Simulation summary

Formula  Space group  System  Method  Theoretical max. energy gap near EF [eV]  Theoretical HOMO-LUMO gap [eV]  observed
hexagonal LaH3O3  P63/m  -  r2SCANh  5.117  5.117  -
beta-As2Te3  -  substitutional cadmium impurity at the arsenic site, substitution level 1/14  HSE06+D3(BJ)  0.697  0.000  undoped As2Te3 (amorphous): optical gap 0.83 eV (298 K, from (αħω)^1/2 extrapolation)